First-principles data

Task: estimate the HSE12 result for the lutetium aluminum tantalum oxide LuAlTa$_{2}$O$_{8}$ [No. 44].
Answer: calculated band gap 4.91 eV

Q: What does PBEsol give for Ag$_{3}$GaP$_{2}$O$_{8}$ [No. 12]?
A: The calculated band gap is 1.46 eV.

Task: estimate the DD-RSH-CAM result for SrCa3S4 [R-3m].
Answer: calculated band gap 4.16 eV

Q: What does PBEsol give for the scandium silicide Sc$_{3}$Si [No. 221] (in the Sc$_{3}$Ga lattice)?
A: The calculated band gap is 0.00 eV.

Task: estimate the PBEsol result for LaMo$_{2}$B$_{2}$N [No. 139].
Answer: calculated band gap 0.00 eV

Task: estimate the r2SCAN result for the lanthanum silver silicide LaAg$_{2}$Si$_{2}$ [No. 139].
Answer: calculated band gap 0.00 eV

Experiment gives Sc2S3 (Fddd) a band gap of 2.8 eV.
Q: What does PBEsol give for the scandium sulfide Sc$_{2}$S$_{3}$ [No. 148]?
A: The calculated band gap is 1.31 eV.

In experiments on NiSi (Pnma), the band gap is 0 eV (metallic, no gap).
Task: estimate the r2SCAN result for the nickel silicide NiSi [No. 225].
Answer: calculated band gap 0.00 eV

Task: estimate the HISS result for the titanium germanide Ti$_{2}$Ge [No. 139].
Answer: calculated band gap 0.00 eV

Task: estimate the mTASK result for ScAlCO [No. 186] (uniaxial [1$\bar{1}$00] strain of +1.6%, laterally clamped).
Answer: calculated band gap 2.10 eV

Q: What does HSE06 give for NbMo2C2N [Amm2]?
A: The calculated band gap is 0.00 eV.

Q: What does HSE06 give for Ca$_{4}$BiS$_{2}$Br [No. 139]?
A: The calculated band gap is 1.89 eV.

Q: What does HSE06 give for LiCo2Si [Fm-3m] (on the lattice of LiRh2Si)?
A: The calculated band gap is 0.00 eV.

Task: estimate the HSE06 result for the barium strontium silver selenide Ba$_{3}$SrAg$_{4}$Se$_{6}$ [No. 8].
Answer: calculated band gap 1.99 eV

Q: What does evGW@r²SCAN give for CuAlSTe [No. 9] ((001) biaxial strain, ε = +1%)?
A: The calculated band gap is 2.25 eV.

Q: What does HISS give for Ru$_{4}$GeSi [No. 123] (in the Pt$_{4}$GeSi lattice)?
A: The calculated band gap is 0.00 eV.

Task: estimate the HSE06 result for intermetallic Sc$_{2}$RuNi [No. 123].
Answer: calculated band gap 0.00 eV

Task: estimate the GW (G0W0 from PBE) result for K$_{2}$Sn$_{2}$Se$_{5}$O [No. 1].
Answer: calculated band gap 2.48 eV

Q: What does HSE06 give for the potassium lithium oxide KLiO [No. 64] (sheared by +0.75% between the [100] and [010] axes)?
A: The calculated band gap is 4.12 eV.

As measured, Ag2CdGeS4 (orthorhombic) has a band gap of 2.32 eV.
Q: What does HSE06 give for Ag$_{2}$CdGeS$_{4}$ [No. 121]?
A: The calculated band gap is 1.68 eV.

Q: What does evGW0@PBEsol give for Cs2TlVSe4 [I-42m] (at 2 GPa)?
A: The calculated band gap is 3.12 eV.

Task: estimate the HSE06 result for the calcium zinc tungsten oxide CaZn$_{2}$WO$_{6}$ [No. 146].
Answer: calculated band gap 4.45 eV

Q: What does HSE06 give for the beryllium zinc sulfide BeZn$_{3}$S$_{4}$ [No. 156]?
A: The calculated band gap is 3.86 eV.

Task: estimate the GFN1-xTB (tight binding) result for Ge$_{9}$C [No. 160] (ε_[0001] = -1.6%, uniaxial).
Answer: calculated band gap 0.00 eV

Task: estimate the MS1 result for intermetallic HfCuGaAl [No. 47].
Answer: calculated band gap 0.00 eV

Task: estimate the DD-RSH-CAM result for TaOCl$_{2}$Br [No. 12].
Answer: calculated band gap 4.87 eV

Task: estimate the DD-RSH-CAM result for the bismuth lutetium oxide BiLuO$_{3}$ [No. 161].
Answer: calculated band gap 5.05 eV

Task: estimate the HSEsol result for intermetallic HfCuIn [No. 186].
Answer: calculated band gap 0.00 eV

Q: What does LDA give for intermetallic La$_{4}$Ag$_{3}$Zn [No. 123] (4 GPa)?
A: The calculated band gap is 0.00 eV.

Q: What does HSE06 give for GaBi$_{3}$Se$_{3}$Te$_{3}$ [No. 6]?
A: The calculated band gap is 0.63 eV.

Task: estimate the HSE06+D3 result for Bi$_{2}$Se$_{2}$IBr [No. 6].
Answer: calculated band gap 1.90 eV

When unstrained SnSe2 (P-3m1) is measured, the band gap is 1.0 eV.
Q: What does LDA+SOC give for CdI2-type SnSe$_{2}$ ((0001) biaxial strain, ε = -1.5%)?
A: The calculated band gap is 0.38 eV.